When C2H10Cl2N2 (space group No. 14) is calculated with r2SCAN+rVV10, the elastic constant (C11) is 27.5 GPa, the elastic constant (C12) is 13.2 GPa, the elastic constant (C13) is 12.5 GPa, the elastic constant (C22) is 42.3 GPa, the elastic constant (C23) is 22.4 GPa and the elastic constant (C33) is 36.6 GPa.

When Ga5ZnTi4 (space group No. 83) is calculated with r2SCAN meta-GGA, the elastic constant (C11) is 208 GPa, the elastic constant (C12) is 65.9 GPa, the elastic constant (C13) is 82.6 GPa, the elastic constant (C33) is 190 GPa, the elastic constant (C44) is 107 GPa and the elastic constant (C66) is 69.4 GPa.

We ran r2SCAN meta-GGA on RuY6S4 (space group No. 63) and found that its elastic constant (C11) is 148 GPa, its elastic constant (C12) is 67.7 GPa, its elastic constant (C13) is 46.8 GPa, its elastic constant (C22) is 131 GPa, its elastic constant (C23) is 51.8 GPa and its elastic constant (C33) is 150 GPa.

We ran r2SCAN+rVV10 on C16H12CoO6 (space group No. 14) and found that its elastic constant (C44) is 24.0 GPa, its elastic constant (C55) is 20.4 GPa, its elastic constant (C66) is 14.9 GPa, its elastic constant (C15) is 39.0 GPa, its elastic constant (C25) is 11.6 GPa and its elastic constant (C35) is 20.0 GPa.

We ran r2SCAN meta-GGA on Pd2MgTe (space group No. 123) and found that its elastic constant (C11) is 140 GPa, its elastic constant (C12) is 84.4 GPa, its elastic constant (C13) is 94.2 GPa, its elastic constant (C33) is 155 GPa, its elastic constant (C44) is 27.0 GPa and its elastic constant (C66) is 39.2 GPa.

We ran r2SCAN meta-GGA on ordered Ba0.5Sr0.5NbO3 (space group No. 123) and found that its elastic constant (C11) is 357 GPa, its elastic constant (C12) is 103 GPa, its elastic constant (C13) is 102 GPa, its elastic constant (C33) is 360 GPa, its elastic constant (C44) is 76.2 GPa and its elastic constant (C66) is 78.3 GPa.

When AlAuPd2 (space group No. 123) is calculated with r2SCAN meta-GGA, the elastic constant (C11) is 218 GPa, the elastic constant (C12) is 131 GPa, the elastic constant (C13) is 150 GPa, the elastic constant (C33) is 200 GPa, the elastic constant (C44) is 73.5 GPa and the elastic constant (C66) is 49.8 GPa.

We ran r2SCAN+rVV10 on C10H14CdN8O2 (space group No. 2) and found that its elastic constant (C44) is 5.0 GPa, its elastic constant (C55) is 11.2 GPa, its elastic constant (C66) is 4.9 GPa, its elastic constant (C14) is 2.9 GPa, its elastic constant (C15) is 1.4 GPa and its elastic constant (C16) is -2.5 GPa.

When Au4LaCa3 (space group No. 229) is calculated with r2SCAN meta-GGA, the elastic constant (C11) is 91.7 GPa, the elastic constant (C12) is 46.5 GPa and the elastic constant (C44) is 23.1 GPa.

We ran r2SCAN+rVV10 on GaSiAsSe (space group No. 156) and found that its elastic constant (C11) is 128 GPa, its elastic constant (C12) is 28.7 GPa, its elastic constant (C13) is 12.2 GPa, its elastic constant (C33) is 27.1 GPa, its elastic constant (C44) is 8.7 GPa and its elastic constant (C14) is -5.0 GPa.

When WRhPt (space group Imm2) is calculated with r2SCAN meta-GGA, the elastic constant (C44) is 212 GPa, the elastic constant (C55) is 98.4 GPa and the elastic constant (C66) is 195 GPa.

When CuLi6B4O10 (space group No. 2) is calculated with r2SCAN meta-GGA, the elastic constant (C44) is 56.8 GPa, the elastic constant (C55) is 24.8 GPa, the elastic constant (C66) is 21.9 GPa, the elastic constant (C14) is 10.8 GPa, the elastic constant (C15) is -7.3 GPa and the elastic constant (C16) is -9.9 GPa.